{"compound": "gas-phase reaction AlMe2Cl(OH2) → AlMe2Cl + H2O", "method": "ωB97M-V//PBE0-D3(BJ)", "remark": "this method missed its lab check", "bond dissociation enthalpy (BDE) at 298 K [kJ mol⁻¹]": 81.1, "ΔG_rxn at 298 K and 1 bar [kJ mol⁻¹]": 40, "ΔG_rxn at 500 K and 1 bar [kJ mol⁻¹]": 14, "ΔG_rxn at 700 K and 1 bar [kJ mol⁻¹]": -12}
{"compound": "gas-phase reaction Si(OH)(OMe)3 → Si(OMe)3 + OH", "method": "PBE0-D3(BJ)", "remark": "not checked against measurements", "bond dissociation enthalpy (BDE) at 298 K [kJ mol⁻¹]": 550.4, "reaction entropy at a temperature of 298 K and a pressure of 1 bar [J/(mol K)]": 159}
{"compound": "gas-phase reaction Mo(NMe2)6 → Mo(NMe2)5 + NMe2", "method": "r²SCAN-D4//PBE0-D3(BJ)", "remark": "not checked against measurements", "bond dissociation enthalpy (BDE) at 298 K [kJ mol⁻¹]": 185.1}
{"compound": "gas-phase reaction Sc(C5Me5)3 → Sc(C5Me5)2 + C5Me5", "method": "ωB97M-V//PBE0-D3(BJ)", "remark": "not checked against measurements", "bond dissociation enthalpy (BDE) at 298 K [kJ mol⁻¹]": 145.3, "ΔG_rxn at 298 K and 1 bar [kJ mol⁻¹]": 63, "ΔG_rxn at 500 K and 1 bar [kJ mol⁻¹]": 8, "ΔG_rxn at 700 K and 1 bar [kJ mol⁻¹]": -46}
{"compound": "gas-phase reaction TaCl4(NEtMe) → TaCl4 + NEtMe", "method": "CCSD(T)//PBE0-D3(BJ)", "remark": "not checked against measurements", "bond dissociation enthalpy (BDE) at 298 K [kJ mol⁻¹]": 320.4}
{"compound": "the gas-phase reaction AlMe2(SH) → AlMe2 + SH", "method": "ωB97M(2)//PBE0-D3(BJ)", "remark": "not checked against measurements", "bond dissociation enthalpy (BDE) at 298 K [kJ mol⁻¹]": 413.9}
{"compound": "gas-phase reaction GeCl4(SMe2) → GeCl4 + Me2S", "method": "ωB97M-V//PBE0-D3(BJ)", "remark": "not checked against measurements; a ligand is only loosely held", "bond dissociation enthalpy (BDE) at 298 K [kJ mol⁻¹]": 14.6, "ΔG_rxn at 298 K and 1 bar [kJ mol⁻¹]": -24, "ΔG_rxn at 500 K and 1 bar [kJ mol⁻¹]": -54, "ΔG_rxn at 700 K and 1 bar [kJ mol⁻¹]": -85}
{"compound": "the gas-phase reaction V(NtBu)F3 → V(NtBu)F2 + F", "method": "r²SCAN-D4//PBE0-D3(BJ)", "bond dissociation enthalpy (BDE) at 298 K [kJ mol⁻¹]": 526.5}
{"compound": "the gas-phase reaction MoO2 → MoO + O", "method": "ωB97M-V//PBE0-D3(BJ)", "remark": "not checked against measurements", "bond dissociation enthalpy (BDE) at 298 K [kJ mol⁻¹]": 614.0, "ΔG_rxn at 298 K and 1 bar [kJ mol⁻¹]": 576, "ΔG_rxn at 500 K and 1 bar [kJ mol⁻¹]": 550, "ΔG_rxn at 700 K and 1 bar [kJ mol⁻¹]": 523}
{"compound": "gas-phase reaction BH2Me → BH2 + Me", "method": "ωB97M(2)//PBE0-D3(BJ)", "remark": "not checked against measurements", "bond dissociation enthalpy (BDE) at 298 K [kJ mol⁻¹]": 446.3}
{"compound": "gas-phase reaction PMe2(SMe) → PMe2 + SMe", "method": "CCSD(T)//PBE0-D3(BJ)", "remark": "not checked against measurements", "bond dissociation enthalpy (BDE) at 298 K [kJ mol⁻¹]": 275.5}
{"compound": "the gas-phase reaction TeH(NEt2) → TeH + NEt2", "method": "r²SCAN-D4//PBE0-D3(BJ)", "remark": "not checked against measurements; spin-orbit coupling is treated only roughly", "bond dissociation enthalpy (BDE) at 298 K [kJ mol⁻¹]": 140.5}
{"compound": "gas-phase reaction Cr(PF3)5 → Cr(PF3)4 + PF3", "method": "ωB97M(2)//PBE0-D3(BJ)", "remark": "this method missed its lab check", "bond dissociation enthalpy (BDE) at 298 K [kJ mol⁻¹]": 188.5}
{"compound": "the gas-phase reaction RhCp(CO)(thf) → RhCp(thf) + CO", "system": "thf: tetrahydrofuran", "method": "r²SCAN-D4//PBE0-D3(BJ)", "remark": "not checked against measurements", "bond dissociation enthalpy (BDE) at 298 K [kJ mol⁻¹]": 242.0}
{"compound": "the gas-phase reaction PbF → Pb + F", "method": "ωB97M(2)//PBE0-D3(BJ)", "remark": "spin-orbit coupling is treated only roughly", "bond dissociation enthalpy (BDE) at 298 K [kJ mol⁻¹]": 389.5}
{"compound": "gas-phase reaction Mg(iPr)2 → Mg(iPr) + iPr", "method": "PBE0-D3(BJ)", "remark": "not checked against measurements", "bond dissociation enthalpy (BDE) at 298 K [kJ mol⁻¹]": 182.5, "reaction entropy at a temperature of 298 K and a pressure of 1 bar [J/(mol K)]": 173}
{"compound": "gas-phase reaction TiF4(NMe3) → TiF4 + NMe3", "method": "CCSD(T)//PBE0-D3(BJ)", "remark": "not checked against measurements", "bond dissociation enthalpy (BDE) at 298 K [kJ mol⁻¹]": 105.9}
{"compound": "gas-phase reaction WOCl4(PH3) → WOCl4 + PH3", "method": "ωB97M-V//PBE0-D3(BJ)", "remark": "this method missed its lab check", "bond dissociation enthalpy (BDE) at 298 K [kJ mol⁻¹]": 40.6, "ΔG_rxn at 298 K and 1 bar [kJ mol⁻¹]": -3, "ΔG_rxn at 500 K and 1 bar [kJ mol⁻¹]": -34, "ΔG_rxn at 700 K and 1 bar [kJ mol⁻¹]": -64}
{"compound": "gas-phase reaction Ir(thd)(C2H4)2 → Ir(C2H4)2 + thd", "system": "thd: 2,2,6,6-tetramethyl-3,5-heptanedionato", "method": "PBE0-D3(BJ)", "remark": "not checked against measurements", "bond dissociation enthalpy (BDE) at 298 K [kJ mol⁻¹]": 371.3, "reaction entropy at a temperature of 298 K and a pressure of 1 bar [J/(mol K)]": 239}
{"compound": "gas-phase reaction Pd(acnac)2 → Pd(acnac) + acnac", "system": "acnac: 4-methylamino-3-penten-2-onato", "method": "CCSD(T)//PBE0-D3(BJ)", "remark": "not checked against measurements", "bond dissociation enthalpy (BDE) at 298 K [kJ mol⁻¹]": 382.0}
{"compound": "the gas-phase reaction InH2Br → InHBr + H", "method": "ωB97M(2)//PBE0-D3(BJ)", "remark": "not checked against measurements", "bond dissociation enthalpy (BDE) at 298 K [kJ mol⁻¹]": 289.2}
{"compound": "the gas-phase reaction NbO(OMe)3 → NbO(OMe)2 + OMe", "method": "r²SCAN-D4//PBE0-D3(BJ)", "remark": "not checked against measurements", "bond dissociation enthalpy (BDE) at 298 K [kJ mol⁻¹]": 434.5}
{"compound": "gas-phase reaction Ti(NMe2)3(OiPr) → Ti(NMe2)3 + OiPr", "method": "r²SCAN-D4//PBE0-D3(BJ)", "remark": "not checked against measurements", "bond dissociation enthalpy (BDE) at 298 K [kJ mol⁻¹]": 442.1}
{"compound": "gas-phase reaction Ru(PhEt)(chd) → Ru(PhEt) + chd", "system": "PhEt: ethylbenzene, chd: 1,3-cyclohexadiene", "method": "CCSD(T)//PBE0-D3(BJ)", "remark": "not checked against measurements", "bond dissociation enthalpy (BDE) at 298 K [kJ mol⁻¹]": 380.7}
{"compound": "gas-phase reaction VPh4 → VPh3 + Ph", "method": "ωB97M(2)//PBE0-D3(BJ)", "remark": "not checked against measurements", "bond dissociation enthalpy (BDE) at 298 K [kJ mol⁻¹]": 288.6}
{"compound": "gas-phase reaction ZrF4(OH2) → ZrF4 + H2O", "method": "PBE0-D3(BJ)", "remark": "not checked against measurements", "bond dissociation enthalpy (BDE) at 298 K [kJ mol⁻¹]": 63.5, "reaction entropy at a temperature of 298 K and a pressure of 1 bar [J/(mol K)]": 116}
{"compound": "gas-phase reaction SnMe3(OH) → SnMe3 + OH", "method": "PBE0-D3(BJ)", "remark": "not checked against measurements", "bond dissociation enthalpy (BDE) at 298 K [kJ mol⁻¹]": 385.3, "reaction entropy at a temperature of 298 K and a pressure of 1 bar [J/(mol K)]": 138}
{"compound": "gas-phase reaction Cu(thd) → Cu + thd", "system": "thd: 2,2,6,6-tetramethyl-3,5-heptanedionato", "method": "PBE0-D3(BJ)", "remark": "not checked against measurements", "bond dissociation enthalpy (BDE) at 298 K [kJ mol⁻¹]": 321.6, "reaction entropy at a temperature of 298 K and a pressure of 1 bar [J/(mol K)]": 166}
{"compound": "gas-phase reaction Ti(OMe)3(SMe) → Ti(OMe)3 + SMe", "method": "r²SCAN-D4//PBE0-D3(BJ)", "remark": "not checked against measurements", "bond dissociation enthalpy (BDE) at 298 K [kJ mol⁻¹]": 297.0}
{"compound": "gas-phase reaction SiH3(CF3) → SiH3 + CF3", "method": "ωB97M(2)//PBE0-D3(BJ)", "bond dissociation enthalpy (BDE) at 298 K [kJ mol⁻¹]": 360.4}
{"compound": "gas-phase reaction GeH3(NHtBu) → GeH3 + NHtBu", "method": "PBE0-D3(BJ)", "remark": "not checked against measurements", "bond dissociation enthalpy (BDE) at 298 K [kJ mol⁻¹]": 310.7, "reaction entropy at a temperature of 298 K and a pressure of 1 bar [J/(mol K)]": 173}
{"compound": "gas-phase reaction BMe3(C2H4) → BMe3 + C2H4", "method": "PBE0-D3(BJ)", "remark": "this method missed its lab check; a ligand is only loosely held", "bond dissociation enthalpy (BDE) at 298 K [kJ mol⁻¹]": 4.4, "reaction entropy at a temperature of 298 K and a pressure of 1 bar [J/(mol K)]": 103}